Calculated properties

According to PET-OMat-S (machine-learned potential), LuAu4In in Cmmm, No. 65 has a heat of formation of -0.55 eV per atom.
At the DFT (PBEsol) level, LiCuInGaTe4 in I-4, No. 82 shows a heat of formation of -0.39 eV per atom.
According to PET-OMAD-S (machine-learned potential), TiNb2Al9 in P-3m1, No. 164 has a heat of formation of -0.29 eV per atom.
At the hybrid DFT (HSE06) level, AgAsSe2 in R3m, No. 160 shows a heat of formation of -0.05 eV per atom. Experiment gives AgAsSe2 (phase not stated) a formation enthalpy of -54.4 kJ/mol (298 K, EMF).
At the DFT (PBEsol) level, Ti3TaC in Pm-3m, No. 221 shows a heat of formation of -0.27 eV per atom.
According to MACE-MPA-0 (machine-learned potential), VZn3 in Pm-3m has a heat of formation of -0.03 eV per atom.
At the optB86b-vdW level, Ti3Te4 in R-3m (remark: doubtful: it includes the strain energy of another functional's geometry) shows a heat of formation of -0.52 eV per atom.
At the PBEsol+D3(BJ) level, Rb2GaF5 in P4/mmm, No. 123 shows a heat of formation of -2.83 eV per atom.
According to PET-OMAD-S (machine-learned potential), GeSi5C6 in R3 has a heat of formation of -0.15 eV per atom.
At the MACE-MPA-0 (machine-learned potential) level, PtAu2Cu9 in P-3m1 shows a heat of formation of -0.07 eV per atom.
According to DFT (r2SCAN), SrGeTeO6 in P312, No. 149 has a heat of formation of -1.97 eV per atom.
According to DFT (r2SCAN), BaCa3Si8 in R32, No. 155 has a heat of formation of -0.38 eV per atom.
According to DFT (PBEsol), LiScAuGa in F-43m, No. 216 has a heat of formation of -0.68 eV per atom.
According to DFT (PBEsol), Hf2CSe in R3m has a heat of formation of -1.24 eV per atom.
According to DFT (PBEsol), Na2AcYTe2S2 in P2/m, No. 10 has a heat of formation of -1.51 eV per atom.
At the PET-MAD-S 1.6 (machine-learned potential) level, BaSrAgGe in R3m shows a heat of formation of -0.49 eV per atom.
At the PET-OMAD-S (machine-learned potential) level, Cd3Mg2STe4 in Imm2, No. 44 shows a heat of formation of -0.59 eV per atom.
At the PET-OMAD-S+D3(BJ) (machine-learned potential) level, CaZn4S4Se in R3m, No. 160 shows a heat of formation of -0.99 eV per atom.
At the r²SCAN+D3(BJ) level, NaAlS2 in I-42d (remark: doubtful: it includes the strain energy of another functional's geometry) shows a heat of formation of -1.49 eV per atom.
According to rev-vdW-DF2, HfAlS in P4/nmm, No. 129 has a heat of formation of -1.06 eV per atom.
According to DFT (r2SCAN), Ca3YLu2Ni6 in Cmmm has a heat of formation of -0.18 eV per atom.
At the rVV10 level, P8Se3S in Cm, No. 8 shows a heat of formation of -0.01 eV per atom.
According to hybrid DFT (HSE06), ScMoSnN in P6_3mc, No. 186 (remark: doubtful: it includes the strain energy of another functional's geometry) has a heat of formation of -0.73 eV per atom.
According to hybrid DFT (HSE06), Lu4S3O4 in Amm2, No. 38 has a heat of formation of -2.98 eV per atom.
At the RPA@r²SCAN level, YFe2SiP in I4mm, No. 107 shows a heat of formation of -0.82 eV per atom.
According to TPSS, ScTaP in P4/nmm has a heat of formation of -0.95 eV per atom.
At the DFT (PBEsol) level, zinc zirconate (ZnZrO3) in R3c, No. 161 shows a heat of formation of -2.60 eV per atom.
At the hybrid DFT (HSE06) level, Ta2NiAu in P4mm, No. 99 (remark: doubtful: it includes the strain energy of another functional's geometry) shows a heat of formation of -0.17 eV per atom.
According to DFT (r2SCAN), BaAgCuSi in R3m, No. 160 has a heat of formation of -0.21 eV per atom.
At the DFT (PBEsol) level, RbLi2VO4 in I-42m shows a heat of formation of -2.26 eV per atom.
According to MACE-MPA-0 (machine-learned potential), RbNaAg2Te2 in P-3m1 has a heat of formation of -0.63 eV per atom.
According to DFT (PBEsol), Ca4Cl5F3 in Pm, No. 6 has a heat of formation of -2.96 eV per atom.